Computed values

* amorphous In-Zn oxide (In:Zn = 2:1), O atom (bonded to 3 In and 1 Zn; 3.98 Å from the defect) at interstitial H (charge -1; as a hydroxyl; nearest metals Zn at 2.2 Å, In at 2.6 Å, Zn at 2.9 Å, In at 3.1 Å and In at 3.1 Å): HSE06 on r²SCAN geometries (remark: such values missed their lab check; a learned potential made the glass; the structure isn't a minimum in HSE06; it may ionize in a larger cell; metals trap two of the electrons, and in HSE06 such forms are almost never as stable as charge +1; includes a lasting rearrangement of the glass; the sign means little, as η is near 1) ¹⁷O quadrupolar coupling constant C_Q 2.79 MHz
* monoclinic HfO₂, Cu at an interstitial site, spin-polarized, total moment 0 μB at charge state +1 and 1 μB at charge state 0: DD-r²SCAN (remark: one charge is never the lowest (negative U); from an extrapolated curve; such barriers missed their lab check, and real ones can be far lower) classical barrier for electron capture at charge state +1 (configuration-coordinate diagram) 0.00 eV, Marcus barrier for conduction-band electron capture by the +1 charge state 0.00 eV
* H₂O on pristine rutile-type GeO₂(110), non-dissociative adsorption, θ = 0.93 nm⁻²: r²SCAN+rVV10 (remark: depends on the slab's thickness) adsorption energy E_ads (negative = exothermic) -1.44 eV
* Al(N(CH3)2)Cl2 adsorbed on Al/Rh-terminated RhAl(110): optB88-vdW//rev-vdW-DF2 (remark: the same calculation in rev-vdW-DF2 missed its lab check on binding energies) Gibbs free energy change on adsorption (harmonic) at 200 °C and 10 Pa -0.99 eV, Gibbs free energy change on adsorption (harmonic) at 300 °C and 10 Pa -0.71 eV, Gibbs free energy change on adsorption (harmonic) at 400 °C and 10 Pa -0.43 eV
* gaseous Sn(C7H11N2)2 (C7H11N2 has SMILES CN(C)Cc1ccc[n-]1), from the crystal with space group P21/c, 4 formula units per primitive cell: rev-vdW-DF2 dipole moment magnitude 2.52 D, Sn-N bond length (avg.) 2.388 angstrom
* melt-quenched amorphous InGaZnO₄ (quench rate 270 K/ps), Ga atom (bonded to 5 O; 3.55 Å from the defect) at interstitial H (charge +1; as a hydroxyl; nearest metals Zn at 2.4 Å, Zn at 2.5 Å, Zn at 2.6 Å, Ga at 2.6 Å and In at 2.6 Å): LAK on r²SCAN geometries (remark: such values missed their lab check; a learned potential made the glass) quadrupole interaction constant C_Q of the ⁷¹Ga nucleus -12.6 MHz
* adlayer of atomic H on Al/Cu-terminated θ-CuAl2(101), surface cell area 1.41 nm²: r²SCAN+rVV10//rev-vdW-DF2 (remark: not checked against measurements; lies above a mixture of thinner and denser layers in rev-vdW-DF2) mean formation energy per adsorbate at 8.5 per nm², against H₂(g) -0.26 eV
* Rh–Hf pair (neutral atoms, isolated), state: lowest found, energy reference: free atoms: scalar-relativistic MP2 (remark: not checked against measurements; lacks spin-orbit coupling, which matters here; far from CCSD(T), as second order isn't enough) V(r = 1.4 Å) 20.66 eV, V(r = 1.5 Å) 8.484 eV, V(r = 1.6 Å) 1.046 eV, V(r = 1.8 Å) -5.872 eV, V(r = 2 Å) -7.510 eV
* Si(100)-(2×1):H with one H per dimer atom versus amorphous SiO₂ with 4.1 OH nm⁻², initial uptake of tricarbonyl(trimethylenemethane)ruthenium after the inhibitor butylphosphonic acid (100 Pa; a layer with a one-molecule gap in each cell wherever it stays), 10 Pa precursor partial pressure: transition-state theory on rev-vdW-DF2//r²SCAN+rVV10 (no better than guessing on published processes) (remark: this method missed its lab check on sticking probabilities; first steps on ideal surfaces, not a film's selectivity; one patch of a glass that a learned potential made; the limits are for a further step that takes 1 s or no time; the reference surface relaxed to a lower form; the slab has a lower form; this approach missed its lab check on selectivity; uptake on H-terminated Si is rough; uptake on SiO2 may be too high) lower limit of the log10 uptake rate ratio (H-terminated Si/SiO₂) at 350 °C 0.8, log₁₀ of the H-terminated Si to SiO₂ uptake-rate ratio at 350 °C (upper limit) 1.9
* hydroxylated α-Al₂O₃(0001) surface with 15.3 bridging OH groups per nm², Si atom (in C4H13N2Si; bonded to H and 2 N, and to O of the surface) of the adsorbed product of the step O-H* + SiH(NMe2)3 → O-SiH(NMe2)2* + HNMe2, θ = 0.73 nm⁻²: r²SCAN ΔSCF on r²SCAN+rVV10 geometries (remark: not checked against measurements; the product may have lower forms) core-level Si 2p3/2 binding-energy shift (relative to Si bonded to H and 3 N in gaseous SiH(NMe2)3) -0.40 eV, initial-state part of the Si 2p3/2 shift (relative to Si bonded to H and 3 N in gaseous SiH(NMe2)3) 0.33 eV, final-state (screening) part of the Si 2p3/2 shift (relative to Si bonded to H and 3 N in gaseous SiH(NMe2)3) -0.73 eV
* CH₃CHCHCH₂* on Rh(211): optB88-vdW//rev-vdW-DF2 (remark: the same calculation in rev-vdW-DF2 missed its lab check) formation energy referenced to gas-phase CH₄ and H₂ 1.68 eV
* vacancy-compensated Be-doped zinc-blende GaN (12.5% of cation sites substituted, 4.17% of N sites vacant), 0 GPa, Ga₄₂Be₆N₄₆ quasirandom supercell, single configuration: r²SCAN+rVV10 average effective coordination number of Ga 3.9, average first-shell bond length of Ga 1.936 angstrom, average effective coordination number of Be 3.3, average first-shell bond length of Be 1.728 angstrom, average effective coordination number of N 3.8, average first-shell bond length of N 1.901 angstrom
* gas-phase dissociative ionization e⁻ + SiH3(OEt) → SiH3⁺ + OEt + 2 e⁻: r²SCAN-D4//ωB97X-D3(BJ) (remark: not checked against measurements; a structure keeps a stray imaginary mode) 0 K thermochemical threshold energy 12.67 eV
* α-quartz SiO2 (P3221), interstitial Fe, net spin 4 μB at charge +2 and 3 μB at charge +1: DD-r²SCAN (remark: such values missed their lab check) Franck–Condon shift dFC in charge state +2, from the geometry of charge state +1 1.11 eV, Franck–Condon shift dFC in charge state +1, from the geometry of charge state +2 1.30 eV
* Cu_i in amorphous WN, relaxed from the largest voids, site-averaged: DFT-r2SCAN (remark: a learned potential made the glass) Bader effective charge of Cu at its stable site, positive for electron loss 0.36 e, Cu Bader volume at the local minimum 11.3 Å^3, magnetic moment of Cu at rest 0.0 μB, first-neighbour distance of the Cu atom at its local energy minimum 1.94 angstrom
* dissociation of adsorbed Ir(CF₃C(O)CC(CF₃)O) into Ir* and CF₃C(O)CC(CF₃)O* on Ir(111): r²SCAN+rVV10//rev-vdW-DF2 (remark: the same calculation in rev-vdW-DF2 missed its lab check) reaction barrier measured from the adsorbed reactant 1.10 eV